First-principles data

| Compound | Space group | Method | Computed lowest direct bandgap [eV] |
|---|---|---|---|
| GaN₅O₁₄ | I4̄ | HSE06@PBE | 3.952 |